compound, space group, system, theory, remark, result, measured
ThReB4, "Cmmm, no. 65", -, r2SCAN with spin–orbit coupling, "The undoped crystal's own electrons and holes change the coefficient by 10 μV/K or more up to 10²¹ per cm³ at 300 K, up to 10²¹ at 600 K and up to 10²¹ at 900 K, and the second set's often at heavier doping and lower temperature too. Those values, of which some even have their sign reversed, hang on the overlap, and on giving electrons and holes the same relaxation time. r2SCAN can close a real gap. HSE06 gives these bands no gap", undoped carriers of each sign (300 K) 1.8e+21 per cm³; undoped carriers of each sign (600 K) 1.9e+21 per cm³; undoped carriers of each sign (900 K) 2e+21 per cm³, -
PbUO4, "Pbcm, no. 57", -, DFT (r2SCAN), -, "rms displacement at 298 K (Pb, a) 0.106 Å; rms displacement at 298 K (Pb, b) 0.104 Å; rms displacement at 298 K (Pb, c) 0.138 Å; rms displacement at 298 K (U, a) 0.077 Å; rms displacement at 298 K (U, b) 0.064 Å; rms displacement at 298 K (U, c) 0.065 Å", -
TbBi2O4Cl, "P4/mmm, no. 123", -, DFT (r2SCAN), -, strongest infrared line 277 cm-1; strongest infrared line's intensity 4233 km/mol; total infrared intensity 6834 km/mol; highest polar longitudinal frequency 547 cm-1, -
Pd2Se3, "Cmcm, no. 63", -, r2SCAN+rVV10, -, percent change of axes for 1 percent of volume (a) 0.02; percent change of axes for 1 percent of volume (b) 0.77; percent change of axes for 1 percent of volume (c) 0.21, -
pseudowollastonite-type SrGeO3, -, p-type carriers, HSE06 with spin–orbit coupling, -, Seebeck coefficient at 900 K (doping 1e+18 per cm³) 819 μV/K; Seebeck coefficient at 900 K (doping 1e+19 per cm³) 620 μV/K; Seebeck coefficient at 900 K (doping 1e+20 per cm³) 422 μV/K; Seebeck coefficient at 900 K (doping 1e+21 per cm³) 225 μV/K, -
InGa3O6, Cm, -, DFT (r2SCAN), signs depend on the cell's orientation, piezoelectric stress coefficient (e11) -1.20 C/m²; piezoelectric stress coefficient (e12) -2.45 C/m²; piezoelectric stress coefficient (e13) -0.81 C/m²; piezoelectric stress coefficient (e15) 0.08 C/m²; piezoelectric stress coefficient (e24) 1.21 C/m²; piezoelectric stress coefficient (e26) 0.00 C/m², -
BaSn3Te4, "Cmmm, no. 65", -, r2SCAN and r2SCAN+rVV10, has imaginary modes, electronic permittivity 22.3; refractive index 4.72; birefringence 0.201; reflectance below the gap 0.423; electronic polarisability 58.2 Å³ per formula unit; highest polar longitudinal frequency 140 cm-1, -
SrCrF5, "C2/c, no. 15", -, r2SCAN+U and HSE06, -, electronic permittivity 2.12; ionic permittivity 3.22; refractive index 1.46; birefringence 0.023; reflectance below the gap 0.034; electronic polarisability 7.11 Å³ per formula unit, -
Sr2CoWO6, "C2/m, no. 12", -, r2SCAN+U, has imaginary modes, most imaginary phonon frequency -50 cm-1; highest phonon frequency 843 cm-1, -
CdI2-type PtO2, -, at 300 K, r2SCAN+rVV10, -, median free path (heat carriers) 360 nm; median speed (heat carriers) 4.0 km/s; median lifetime (heat carriers) 64 ps, -
Y4N2Te2S, "C2/m, no. 12", at 600 K, DFT (r2SCAN), -, lattice thermal conductivity within one 100 nm grain (a) 1.7 W/(m K); lattice thermal conductivity within one 100 nm grain (b) 2.3 W/(m K); lattice thermal conductivity within one 100 nm grain (c) 1.5 W/(m K), -
BaLaGaO4, "P2_12_12_1, no. 19", -, DFT (r2SCAN), -, "rms displacement at 298 K (Ba, a) 0.096 Å; rms displacement at 298 K (Ba, b) 0.090 Å; rms displacement at 298 K (Ba, c) 0.089 Å; rms displacement at 298 K (La, a) 0.071 Å; rms displacement at 298 K (La, b) 0.073 Å; rms displacement at 298 K (La, c) 0.071 Å", -
Ca3Al3TaSi2O14, P321, -, DFT (r2SCAN), -, nearest neighbours (Si–O) 1.60 Å; nearest neighbours (Al–O) 1.76 Å; nearest neighbours (Ta–O) 1.98 Å; nearest neighbours (Ca–O) 2.36 Å, -
InSe3, P1, at 300 K, r2SCAN+rVV10, -, median speed (heat carriers along the best direction) 1.2 km/s; median lifetime (heat carriers along the best direction) 13 ps, -
monoclinic AgSCN, -, p-type carriers, HSE06 with spin–orbit coupling, -, Seebeck coefficient at 900 K (doping 1e+18 per cm³) 702 μV/K; Seebeck coefficient at 900 K (doping 1e+19 per cm³) 504 μV/K; Seebeck coefficient at 900 K (doping 1e+20 per cm³) 308 μV/K; Seebeck coefficient at 900 K (doping 1e+21 per cm³) 127 μV/K, -
TaN, "I4_1md, no. 109", -, DFT (r2SCAN), -, rms displacement along one axis at 0 K (Ta) 0.022 Å; rms displacement along one axis at 0 K (N) 0.047 Å, -
CaLa2PdO6, P21/c, -, DFT (r2SCAN), -, mean on site force constant (Ca) 193 N/m; mean on site force constant (La) 166 N/m; mean on site force constant (Pd) 583 N/m; mean on site force constant (O) 163 N/m, -
Bi3SbTe6, "P2_1/m, no. 11", conduction-band electrons, HSE06 with spin–orbit coupling, -, Seebeck coefficient at 300 K (doping 1e+18 per cm³) -501 μV/K; Seebeck coefficient at 300 K (doping 1e+19 per cm³) -306 μV/K; Seebeck coefficient at 300 K (doping 1e+20 per cm³) -123 μV/K; Seebeck coefficient at 300 K (doping 1e+21 per cm³) -23 μV/K, -
Cu5Ge, "Cmmm, no. 65", -, DFT (r2SCAN), -, highest phonon frequency 243 cm-1; mean phonon frequency 155 cm-1; Debye temperature of the mean phonon frequency 296 K; widest phonon gap 0 cm-1; zero point energy 28.7 meV/atom; isochoric specific heat at 298 K 0.365 J/(g K), -
cotunnite-type CaH2, -, -, DFT (r2SCAN), -, energy above hull 0.0 meV/atom; cohesive energy 2.92 eV/atom; density 1.98 g/cm³, "cohesive energy = 2.75 eV per atom, density = 1.9 g/cm³ (298 K)"
C10H14CdN4O4, "P-1, no. 2", -, r2SCAN and r2SCAN+rVV10, -, electronic permittivity 2.61; ionic permittivity 1.53; refractive index 1.61; birefringence 0.189; reflectance below the gap 0.055; electronic polarisability 25.6 Å³ per formula unit, -
BaSrMgTeO6, F-43m, electrons, r2SCAN with spin–orbit coupling, -, Seebeck coefficient at 300 K (doping 1e+18 per cm³) -371 μV/K; Seebeck coefficient at 300 K (doping 1e+19 per cm³) -184 μV/K; Seebeck coefficient at 300 K (doping 1e+20 per cm³) -55 μV/K, -
NaPr2(SO4)2F3, "C2/c, no. 15", -, DFT (r2SCAN), -, static permittivity 9.3, -
ordered Hf0.75Zr0.25S2, "R-3m, no. 166", -, r2SCAN+rVV10, -, calculated least direct gap with spin-orbit coupling 1.20 eV, -